DFT results

Calculations on the substitutionally Ag-doped Σ5 (310)[001] symmetric tilt GB in fcc Cu (one Ag atom per 0.20 nm² of boundary, pulled along its normal at 0 K with the lateral lattice held, 40-site bicrystal 3.6 Å across at its narrowest with boundaries 12 Å apart, strain counted from the clean bicrystal's length, tension positive) with DFT (PBEsol) yield a normal stress σ at a strain of 0% of -1.2 GPa, a normal stress σ at a strain of 3% of 4.2 GPa, a normal stress σ at a strain of 6% of 8.7 GPa, a normal stress σ at a strain of 9% of 12.2 GPa, a normal stress σ at a strain of 12% of 15.2 GPa and a normal stress σ at a strain of 15% of 17.5 GPa.